Computed values

According to r2SCAN+U, monoclinic Sr2AlV2O9 (P21/m, monoclinic) has a volume of 13.4 Å³ per atom.